Simulation summary

- AgZn3GaS5 (space group P1), S vacancy, site 1a at 0.1 0.13 0.4: HSE06 (remark: further charges may be stable) ε(+2/0) − Ev 1.07 eV, Ec − ε(+2/0) 1.79 eV, ε(0/-2) − Ev 2.64 eV, Ec − ε(0/-2) 0.22 eV
- AgIn5Se8 (space group P-42m), Se vacancy, site 4n at 0.28 0.28 0.88, in the growth that favours it most: r2SCAN+rVV10 with HSE06 band edges energy of defect formation with the Fermi level at the gap centre 1.16 eV
- Ti3CuO (space group Cmcm), (130) surface, ending in Cu over 3 Ti: r2SCAN work function 3.8 eV
- MgO (space group Fm-3m), Zr migration by the interstitial mechanism, rock-salt, charge +4: r2SCAN (remark: 1 of the search's elastic bands or relaxations gave no result, which could hide a lower path; r2SCAN's barrier changed by -0.43 eV from the smaller supercell to the larger, so it may not be converged in the cell's size) ΔEm for 3D migration 3.97 eV